| Compound | System | Theory | Remark | Result |
|---|---|---|---|---|
| single-layer WS2 stacked on polar single-layer CuBiP2S6 | (2×2) on (1×1), polar sheet strained to be commensurate, on flipping its out-of-plane polarisation from away to towards WS2 | rev-vdW-DF2 | not checked against measurements | change in energy -1.10 meV/Å²; change in the electrostatic potential step (vacuum above minus below) 0.535 V; change in the conduction band offset (WS2's edge minus the polar layer's) -0.246 eV; change in the mean electrostatic potential at WS2's atoms relative to the polar layer's 0.272 V |
| heterobilayer of Bi2Se3 stacked on polar α-In2Se3 | (1×1) on (1×1), polar sheet strained to be commensurate, on flipping its out-of-plane polarisation from away to towards Bi2Se3 | optB86b-vdW | not checked against measurements | change in energy 1.52 meV/Å²; change in the mean electrostatic potential at Bi2Se3's atoms relative to the polar layer's 0.996 V |
| monolayer PtSe2 on a polar monolayer of α-In2Se3-type Ga2Se3 | 1×1 on 1×1 cells, the polar layer strained to fit, as the polar layer's dipole switches from away from PtSe2 to toward it | optB86b-vdW | not checked against measurements | change in energy 1.82 meV/Å²; change in the electrostatic potential step (vacuum above minus below) 2.164 V; change in the mean electrostatic potential at PtSe2's atoms relative to the polar layer's 1.016 V |